{"formula": "Co4Cu3Ni", "sg": "R-3m", "case": "+1% equibiaxial strain in (10-10), other strain components zero", "xc": "DFT-PBEsol", "magnetic moment [Bohr magnetons per atom]": 0.87}
{"formula": "HfMnNiRh", "sg": "F-43m", "xc": "DFT-PBEsol", "magnetic moment [Bohr magnetons per atom]": 1.04}
{"formula": "CoF6Fe", "sg": "R-3", "xc": "r2SCAN+rVV10", "magnetic moment [Bohr magnetons per atom]": 0.12}
{"formula": "CeBr3", "sg": "Cmcm", "xc": "rev-vdW-DF2", "magnetic moment [Bohr magnetons per atom]": 0.25}
{"formula": "FeMnNiPt", "sg": "Pmmm", "case": "at p = 3 GPa", "xc": "DFT (LDA)", "magnetic moment [Bohr magnetons per atom]": 0.00}
{"formula": "Bi2ClO4Sm", "sg": "P4/mmm", "xc": "DFT-PBEsol", "magnetic moment [Bohr magnetons per atom]": 0.62}
{"formula": "AsCe2Cl2I", "sg": "P4mm", "case": "+2% uniaxial deformation along [001]", "xc": "optB86b-vdW", "magnetic moment [Bohr magnetons per atom]": 0.31}
{"formula": "Mn4NiPd3", "sg": "I4/mmm", "xc": "DFT-HSE06", "magnetic moment [Bohr magnetons per atom]": 2.34}
{"formula": "NbWMoCo5", "sg": "Amm2", "xc": "DFT-r2SCAN", "magnetic moment [Bohr magnetons per atom]": 0.48}
{"formula": "CrO6Sn2", "sg": "P42/mnm", "xc": "DFT (LDA)", "magnetic moment [Bohr magnetons per atom]": 0.22}
{"formula": "Fe2Sc2Zn", "sg": "Immm", "xc": "DFT (LDA)", "magnetic moment [Bohr magnetons per atom]": 0.37}
{"formula": "C4CoHgN4Se4", "sg": "I-4", "case": "under biaxial strain of +1.6% in the (001) plane", "xc": "DFT-r2SCAN", "remark": "doubtful: it relaxed to a cell whose proportions differ from the given one's by over 8%", "magnetic moment [Bohr magnetons per atom]": 0.21}
{"formula": "α-BiFeO3", "xc": "vdW-DF-C09", "magnetic moment [Bohr magnetons per atom]": 0.00, "measured": "BiFeO3 (perovskite): saturation moment per atom = 0.01 μB (in a saturating field, 5 K, weak ferromagnetism of canted antiferromagnet, epitaxial film, SQUID magnetometry)"}
{"formula": "CoNi2Rh3Al6", "sg": "Pm", "xc": "DFT-PBEsol", "magnetic moment [Bohr magnetons per atom]": 0.01}
{"formula": "YMnC2", "sg": "Cmcm", "case": "spins parallel", "xc": "DFT-PBEsol", "magnetic moment [Bohr magnetons per atom]": 0.40}
{"formula": "CoMn2O4S2", "sg": "Cm", "case": "+1.6% [010] uniaxial strain, lateral dimensions fixed", "xc": "DFT-HSE06", "magnetic moment [Bohr magnetons per atom]": 0.69}
{"formula": "Co6MnTi", "sg": "P4/mmm", "case": "under biaxial strain of +1.5% in the (001) plane", "xc": "DFT-PBEsol", "remark": "doubtful", "magnetic moment [Bohr magnetons per atom]": 0.28}
{"formula": "Fe6InGe", "sg": "P4/mmm", "case": "+3% shear strain between [110] and [001]", "xc": "DFT-PBEsol", "magnetic moment [Bohr magnetons per atom]": 1.68}
{"formula": "Au2FeIn", "sg": "Pmmm", "case": "+3% uniaxial deformation along [100]", "xc": "HSE03", "magnetic moment [Bohr magnetons per atom]": 0.00}
{"formula": "Mo2Se8TaV", "sg": "P3m1", "xc": "HSEsol", "magnetic moment [Bohr magnetons per atom]": 0.13}
{"formula": "Eu4MgSr", "sg": "P4/mmm", "case": "lattice parameters set to SrCa4Mg values", "xc": "HISS", "magnetic moment [Bohr magnetons per atom]": 5.03}
{"formula": "SrCrF6", "sg": "R-3m", "xc": "PBEsol+SOC", "magnetic moment [Bohr magnetons per atom]": 0.25}
{"formula": "anti-ThCr2Si2-type BiGd2O2", "case": "under biaxial strain of +1% in the (001) plane", "xc": "DFT-PBEsol", "magnetic moment [Bohr magnetons per atom]": 2.79}
{"formula": "Cr3Mn2RuV2", "sg": "Pmmm", "xc": "rMS-RPBEl", "remark": "doubtful", "magnetic moment [Bohr magnetons per atom]": 0.28}
{"formula": "MnB4", "sg": "Immm", "case": "+2.4% biaxial strain in the (100) plane", "xc": "DFT-PBEsol", "magnetic moment [Bohr magnetons per atom]": 0.11}
{"formula": "Mn7Pd9", "sg": "I4/mmm", "case": "under biaxial strain of -1.2% in the (110) plane", "xc": "DFT-PBEsol", "remark": "not the ground state", "magnetic moment [Bohr magnetons per atom]": 1.93}
{"formula": "C2PtTb", "sg": "Amm2", "case": "-1% uniaxial deformation along [100]", "xc": "DFT-PBEsol", "magnetic moment [Bohr magnetons per atom]": 1.44}
{"formula": "GdAg2In", "sg": "Fm-3m", "case": "+6.75% shear strain between [110] and [001]", "xc": "DFT-PBEsol", "magnetic moment [Bohr magnetons per atom]": 1.78}
{"formula": "O6Pb2RuTa", "sg": "P4/mmm", "xc": "MS2", "magnetic moment [Bohr magnetons per atom]": 0.10}
{"formula": "MnMo2", "sg": "I4/mmm", "case": "lattice parameters set to Nb2Mn values", "xc": "TPSS", "magnetic moment [Bohr magnetons per atom]": 0.73}
{"formula": "IrCo3", "sg": "Imm2", "xc": "DFT-PBEsol", "magnetic moment [Bohr magnetons per atom]": 1.26}
{"formula": "Co2FeNPt", "sg": "P4/mmm", "case": "at p = 6 GPa", "xc": "DFT-r2SCAN", "magnetic moment [Bohr magnetons per atom]": 1.29}